Compound, Symmetry, System, Theory, Remark, Highest Γ-point phonon frequency [1/cm], measured
delta′-NbN, P63/mmc, +0.8% uniaxial strain along [0001], GGA-PBEsol, without LO-TO splitting, 653, -
B32 LiAl, -, "(001) biaxial strain, ε = -1.5%", SevenNet-l3i5 (machine-learned potential), without LO-TO splitting, 384, -
ZrSnSe4, -, "sheet, -1.2% biaxial strain in its plane", PET-OMat-S (machine-learned potential), without LO-TO splitting, 253, -
Al7 Pd3, No. 229, -, PET-OMat-S (machine-learned potential), without LO-TO splitting, 352, -
Cu2 In2 S3 Se1, No. 5, "uniaxially strained by +1% along [010], zero transverse strain", PET-OMAD-S+D3(BJ) (machine-learned potential), without LO-TO splitting, 318, -
Ag2 Au1 Sb1, No. 156, -, GGA-PBE, without LO-TO splitting, 148, -
Hf1 S1 Se1, No. 156, +2% axial strain in the [11-20] direction, PBE+D3(BJ), without LO-TO splitting, 300, -
KLuTi2O6, Amm2, -, MACE-MPA-0 (machine-learned potential), without LO-TO splitting, 773, -
Ga2PAs, P3m1, -, GGA-PBE, without LO-TO splitting, 353, -
Al4 S1 Se2 Te1, -, two-dimensional structure, r²SCAN, without LO-TO splitting, 460, -
Ge7 Ni7 Pd1 Si1, No. 6, -, SevenNet-l3i5 (machine-learned potential), without LO-TO splitting, 331, -
LaB6, Pm-3m, at 10 GPa, GGA-PBEsol, without LO-TO splitting, 1386, "LaB6 (Pm-3m) at ambient pressure: highest zone-centre phonon 1258 cm⁻¹ (single crystal, A1g mode, highest of the Raman-active modes, Raman scattering)"
ZrSiC2, P3m1, -, MACE-MPA-0 (machine-learned potential), without LO-TO splitting, 650, -
Al1 Co2 Cu1, No. 123, -, GGA-PBE, without LO-TO splitting, 318, -
Al3 N1 P2, No. 156, "(0001) biaxial strain, ε = +3%", GGA-PBE, without LO-TO splitting, 656, -
FePtNi2, Pmm2, -, EAM (force field), without LO-TO splitting, 297, -
As1 In4 Sb3, No. 38, in the Ga4AsSb3 lattice, GGA-PBEsol, without LO-TO splitting, 266, -
Al1 Co2 Ga1, No. 123, -, GGA-PBE, without LO-TO splitting, 350, -
As1 Ga1 In1 Sb1, No. 160, +3% axial strain in the [0001] direction, LDA, without LO-TO splitting, 233, -
Cu1 F2 Li1, No. 123, -, SevenNet-0 (machine-learned potential), doubtful: it relaxed to a cell whose proportions differ from the given one's by over 8%; without LO-TO splitting, 285, -
Ba1 Mg2 P2, No. 164, in the BaCd2P2 lattice, GGA-PBEsol, without LO-TO splitting, 302, -
Pb3 S6 W1, No. 225, -, PET-MAD-S 1.6 (machine-learned potential), without LO-TO splitting, 454, -
I1 In1 S4 Ti2, No. 123, -, SevenNet-l3i5 (machine-learned potential), without LO-TO splitting, 304, -
Co1 Ge2 Ni1 Pd2, No. 187, -, PET-OMat-S (machine-learned potential), without LO-TO splitting, 269, -